Compound, Symmetry, System, Method, Remark, Result, experiment
V_Pt in free-standing monolayer 1T-PtSe2, -, -, rev-vdW-DF2, an unsure charge correction; such values missed their lab check, ε(-1/-2) − Ev 2.01 eV; Ec − ε(-1/-2) -0.71 eV; defect level ε(-1/-2) with respect to the vacuum level -3.85 eV, -
hexagonal La2O3, "P-3m1, no. 164", "Zn substituting for La, total magnetic moment 1 μB for q = 0 and 0 μB for q = -1", DD-r2SCAN, the same atoms are lower as another defect; the host itself traps this carrier about as well, acceptor ionization energy (0/-1) 1.31 eV; Ec − ε(0/-1) 4.72 eV, -
h-BN, P63/mmc, interstitial C, G0W0@r2SCAN + r2SCAN+rVV10 relaxation energies, a lower state may be missing; the host's gap may be too narrow; not converged with the cell's size; not checked against measurements, ε(+1/0) − Ev 1.91 eV; acceptor ionization energy (0/-1) 2.50 eV; ε(-1/-2) − Ev 4.18 eV, -
diamond-cubic Ge, "Fd-3m, no. 227", "substitutional S dopant, total magnetic moment 0 μB for q = +2 and 1 μB for q = +1", HISS, this method missed its lab check, ε(+2/+1) − Ev 0.50 eV; Ec − ε(+2/+1) 0.56 eV, "Ge (Fd-3m): defect level below the conduction band 280 meV (for S, double donor, neutral state D0 (0/+), substitutional), defect level below the conduction band 280 meV (for S, substitutional double donor, neutral state D0 (0/+))"
orthorhombic zirconium oxide ZrO2, "Pca2_1, no. 29", Be substituting for Zr, DD-RSH-CAM, -, ε(0/-2) − Ev 2.21 eV; Ec − ε(0/-2) 4.26 eV, -
ceria (CeO2), "Fm-3m, no. 225", In substituting for Ce, G0W0@r2SCAN + r2SCAN relaxation energies, r2SCAN misplaces the host's 4f levels; may be too deep; the host's gap may be too narrow; the carriers probably lie mostly on the host's atoms; not converged with the cell's size; not checked against measurements, ε(+2/+1) − Ev 0.52 eV, -
bixbyite In2O3, "Ia-3, no. 206", "Sn substituting for In, site 8a, first coordination shell 6 × O, average site–O distance 2.18 Å", HSE06 + a hydrogenic model with r2SCAN's band mass, the host's gap may be too narrow; this method missed its lab check, ε(+1/0) − Ev 2.58 eV; donor ionization energy (+1/0) 0.03 eV, -
corundum-type Ga2O3, -, B substituting for O, r2SCAN with HSE06 band edges, the host's gap may be too narrow, ε(-1/-2) − Ev 4.32 eV; Ec − ε(-1/-2) 0.32 eV, -
Ti adatom on free-standing monolayer 2H-MoTe2, -, -, dielectric-dependent range-separated hybrid r2SCAN, the defect holds the carrier little better than the perfect sheet does; the same atoms are lower as another defect; such values missed their lab check, acceptor ionization energy (0/-1) 1.70 eV; Ec − ε(0/-1) 0.21 eV; defect level ε(0/-1) with respect to the vacuum level -3.70 eV, -
tetragonal GeSi3, "P-4m2, no. 115", "H interstitial, ordered phase of the alloy", DD-RSH-CAM, a lower state may be missing; this method missed its lab check, ε(+1/-1) − Ev 0.53 eV; Ec − ε(+1/-1) 0.37 eV, -
zinc-blende SiGe, F-43m, "B on Si's site next to a vacancy of Ge, an ordered alloy, net spin 0 μB at charge -1 and 1 μB at charge -2", r²SCAN, the same atoms are lower as another defect; the spin is unsure; the pair isn't bound at some charges; one charge would lose its carrier to a band; this method missed its lab check, ε(-1/-2) − Ev 0.77 eV; Ec − ε(-1/-2) 0.00 eV, -
1T-HfS2, "P-3m1, no. 164", Mg substituting for Hf, HSE, -, ε(0/-2) − Ev 0.51 eV; Ec − ε(0/-2) 1.33 eV, -
monoclinic HfO2, -, Co interstitial, r2SCAN with HSE06 band edges, a lower state may be missing; less sure for a partly filled d or f shell; a charge may not be stable; an unsure finite-size correction; the carriers may be the host's own; the host's gap may be too narrow, ε(+4/+3) − Ev 0.08 eV; Ec − ε(+4/+3) 5.60 eV, -
sinoite (Si2ON2), -, H substituting for O, HSE, the carriers may be the host's own; the host's gap may be too narrow; this method missed its lab check, ε(+1/-1) − Ev 3.75 eV; Ec − ε(+1/-1) 2.85 eV, -
free-standing GaSe monolayer with Se at the Ga site, -, -, dielectric-dependent range-separated hybrid r2SCAN, such values missed their lab check, ε(-1/-2) − Ev 3.26 eV; Ec − ε(-1/-2) 0.48 eV; defect level ε(-1/-2) with respect to the vacuum level -3.54 eV, -
vacancy of N in free-standing monolayer ZrNCl (β), -, -, HSE, "a shallow level, mostly set by the cell's size; depends on the cell's size; such values missed their lab check", ε(+1/0) − Ev 2.52 eV; donor ionization energy (+1/0) 0.37 eV; defect level ε(+1/0) with respect to the vacuum level -4.91 eV, -
alpha-quartz SiO2, "P3_221, no. 154", "N interstitial, ground-state configuration in each charge state", HSE, not checked against measurements, "acceptor ionization energy (0/-1) 4.97 eV; ∂(ε(0/-1) − E_VBM)/∂P -126 meV/GPa; d(EC − ET)/dp, 0/-1 level 231 meV/GPa", -
β-Si3N4, P63/m, "As on Si's site, net spin 1 μB at charge 0 and 0 μB at charge -1, in a metastable form at charge 0", DD-r2SCAN, it has rearranged away from the named sites; one charge is never the lowest (negative U), acceptor ionization energy (0/-1) 2.36 eV; Ec − ε(0/-1) 4.60 eV, -
an extra Cu atom in amorphous SiO2 with one OH group to six Si, -, mean over cells' lowest sites, HSE06 on r2SCAN geometries, not checked against measurements; the glass is a bond-switching model, ε(+2/+1) − Ev 1.39 eV; ε(+1/-1) − Ev 5.04 eV, -
an adatom of S on the S face on free-standing monolayer WSSe (Janus 2H), -, -, HSE, such values missed their lab check, acceptor ionization energy (0/-1) 2.56 eV; Ec − ε(0/-1) -0.32 eV; defect level ε(0/-1) with respect to the vacuum level -3.25 eV, -
NH3 at an sulfur site in freestanding monolayer 2H-MoS2, -, -, r2SCAN+rVV10 with spin–orbit coupling, the same atoms are lower as another defect; such values missed their lab check, ε(+1/0) − Ev 0.24 eV; donor ionization energy (+1/0) 1.49 eV; defect level ε(+1/0) with respect to the vacuum level -5.88 eV; acceptor ionization energy (0/-1) 1.60 eV; Ec − ε(0/-1) 0.13 eV; defect level ε(0/-1) with respect to the vacuum level -4.52 eV, -
4H-SiC, -, "Cl substituting for C, C(h) site, total magnetization 0 μ_B (q = +1) and 1 μ_B (q = 0)", r²SCAN, the spin is unsure; this method missed its lab check, ε(+1/0) − Ev 2.04 eV; donor ionization energy (+1/0) 0.56 eV, -
YAG (Al5Y3O12), -, Na interstitial, HSE, a lower state may be missing; the carriers may be the host's own; the host's gap may be too narrow; this method missed its lab check, ε(+1/0) − Ev 5.99 eV; donor ionization energy (+1/0) 0.31 eV, -
alpha-Al2O3, -, "P substituting for O, ground-state configuration in each charge state", DD-r2SCAN, not checked against measurements, "ε(+1/0) − Ev 4.65 eV; ∂(ε(+1/0) − E_VBM)/∂P 3 meV/GPa; d(EC − ET)/dp, +1/0 level 48 meV/GPa", -